MgZn6O7 (space group R3m) was studied in r2SCAN, where its softest optical mode frequency at q = 0 (negative if unstable) equals 43.26 cm-1, its mean phonon thermal conductivity κph at a temperature of 300 K equals 32.31 W m-1 K-1, its basal-plane (⊥ c) lattice thermal conductivity at T = 300 K equals 35.03 W m-1 K-1 and its lattice thermal conductivity (κxx + κyy + κzz)/3 at 300 K with one isotope per element equals 35.19 W m-1 K-1.
Within HISS, CdZn2Ga (space group P4/mmm) is found to have an average DOS within approximately ±0.2 eV of the Fermi level of 0.210 states/eV per atom, a C11 of 56.17 GPa, a C12 of 60.10 GPa, a C13 of 38.06 GPa, a C33 of 199.2 GPa and a C44 of 41.13 GPa.
Within HSE06, NaCuMgSnSe4 (space group I-4) is found to have an E_form of -0.79 eV/atom.
Within PBEsol, CdPb2S3 (space group Immm) ((001) in-plane biaxial strain of +1.6%, no out-of-plane cell relaxation) (remark: without LO-TO splitting) is found to have a highest Γ-point phonon frequency of 226 cm-1.
In2Al2NP3 (space group Amm2) (biaxial ε∥ = -4.5%, (001) plane) was studied in GFN1-xTB (tight binding), where its mean atomic volume equals 20.7 Å3/atom.
Within rev-vdW-DF2, tin monoxide (space group Pmn21) (+3.6% shear, axes [100] and [001]) (remark: doubtful: it relaxed to a cell whose proportions differ from the given one's by over 8%) is found to have a strain energy per atom of 1.483 meV per atom and a shear stress σs of 0.679 GPa.
Within WC, Cd2Pd3Si (space group R-3m) is found to have an average DOS within approximately ±0.4 eV of the Fermi level of 0.287 states/eV per atom.
Si (space group Cmcm) was studied in MS-PBEl, where its average DOS within approximately ±0.2 eV of the Fermi level equals 0.372 states/eV per atom and its Fermi-surface average of vF equals 14.98 10⁵ m/s.
Ga3Al2AsBi4 (space group Imm2) was studied in PBEsol, where its softest optical mode frequency at q = 0 (negative if unstable) equals 29.56 cm-1.
Within PBEsol, VSi (space group P213) (lattice parameters set to WSi values) is found to have an average DOS within approximately ±0.2 eV of the Fermi level of 0.558 states/eV per atom.
SrSnSe2 (space group Cm) was studied in mBJ, where its hole conductivity effective mass (directional harmonic mean) equals 0.170 m_0.
Al2LaCu (space group F-43m) was studied in HSE06 (remark: doubtful: it includes the strain energy of another functional's geometry), where its E_form equals -0.27 eV/atom.
ZrFe5O3 (space group P31m) (lattice parameters set to ZrTi5O3 values) was studied in SevenNet-0 (machine-learned potential) (remark: without LO-TO splitting), where its highest Γ-point phonon frequency equals 629 cm-1.
Na5AuO2Te (space group P4/mmm) was studied in PBEsol, where its conduction-band effective mass equals 0.83 m_0.
Sr2Al2O5 (space group C2/m) was studied in rigid-ion Morse (force field), where its softest optical mode frequency at q = 0 (negative if unstable) equals 97.00 cm-1.
Within LDA, Ga3AlP2Sb2 (space group P3m1) (+2% uniaxial strain along [11-20], other dimensions held) is found to have an average DOS within approximately ±0.2 eV of the Fermi level of 0.049 states/eV per atom.
Pt2AgZn (space group P4/mmm) (P = 6 GPa) was studied in HSE06 (remark: without LO-TO splitting), where its highest Γ-point phonon frequency equals 228 cm-1.
Within r2SCAN, TiAl3Co4 (space group Im-3m) is found to have an average DOS within approximately ±0.4 eV of the Fermi level of 0.585 states/eV per atom and a highest Gamma-point phonon wavenumber of the calculated cell of 390.2 cm-1.
K2Pb2S3 (space group C2/m) was studied in PBEsol, where its mean atomic volume equals 32.2 Å3/atom.
Within rVV10, HfPt2Se5Te (space group P3m1) is found to have a softest optical mode frequency at q = 0 (negative if unstable) of 21.19 cm-1.
Within PBEsol, Cs6Br5Cl (space group P-62m) is found to have a mean atomic volume of 45.5 Å3/atom.
CdY4Se7 (space group Cm) was studied in LDA, where its mean atomic volume equals 24.1 Å3/atom.
Within r2SCAN, KCuS (space group Cmcm) (remark: without LO-TO splitting) is found to have a highest Γ-point phonon frequency of 246 cm-1.
Within vdW-DF2, RhCo3Al4 (space group P4/mmm) is found to have an average DOS within approximately ±0.2 eV of the Fermi level of 0.563 states/eV per atom.